DFT results

Task: estimate the hybrid DFT (HSE06) result for a neutral O vacancy (1-fold site) in CdVO3 (space group Pnma) (40-atom cell).
Answer: calculated widest gap near the Fermi level 1.823 eV, calculated gap between filled and empty levels 1.823 eV, net spin moment of the cell 8 μB and largest spin moment on one atom 0.940 μB